DFT results

B$_2$NP in P3m1 (+1.5% biaxial strain in the (11-20) plane) was studied in r²SCAN, where its out-of-plane strain normal to (11-20) equals -0.507 %. Within r²SCAN, Al$_6$P$_2$AsSb$_3$ in P3m1 (+1.5% biaxial strain in the (11-20) plane) is found to have an out-of-plane strain normal to (11-20) of -0.843 %. In$_2$Al$_4$P$_3$Sb$_3$ in P3m1 (-3% biaxial strain in the (11-20) plane) was studied in r²SCAN, where its out-of-plane strain normal to (11-20) equals 2.214 %. hexagonal-diamond Ge in P63/mmc (+1.2% biaxial strain in the (11-20) plane) was studied in r²SCAN, where its out-of-plane strain normal to (11-20) equals -0.410 %. Within r²SCAN, PbTe in P6$_3$/mmc (-1.2% biaxial strain in the (11-20) plane) is found to have an out-of-plane strain normal to (11-20) of 1.327 %. Within PBEsol, hexagonal Co$_3$N (-0.75% biaxial strain in the (11-20) plane) is found to have an out-of-plane strain normal to (11-20) of 0.759 %. Within r²SCAN, ZnHgTe2 in P3m1 (+3% biaxial strain in the (11-20) plane) is found to have an out-of-plane strain normal to (11-20) of -2.378 %. Within r²SCAN, 2H-CuAlO$_2$ in P6$_3$/mmc (+1% biaxial strain in the (11-20) plane) is found to have an out-of-plane strain normal to (11-20) of -0.511 %.